H–Si(100)(2×1) with one Si–H bond per dimer atom, band of the C-C stretch of CH bonded to two C and Ru (mixed with the bend of CH bonded to two C and Ru; the higher in wavenumber of 2 such; 2 modes per cell) at the reacting site after the step Si-H* + RuCp2 → Si-Ru(C5H5)* + CpH, cell area 1.2 nm²
functional: r2SCAN+rVV10
remark: not checked against measurements; the product may have lower forms
infrared band strength per cell for out-of-plane polarisation: 1.2 km/mol

β-Ga2O3 (C2/m) with 4.17% Bi occupancy of the Ga sublattice (N_Bi = 1.6×10²¹ cm⁻³), neutral dopant in a periodic supercell, site coordinated by 6 O, undoped r2SCAN lattice parameters, C_s site symmetry, without SOC
functional: TASK on r2SCAN geometries
remark: not checked against measurements
valence-band shift ΔE_v relative to the undoped crystal, aligned at the host cores: -0.014 eV
VBM spectral weight: 90 %
Bi contribution to the valence band maximum: 0.3 %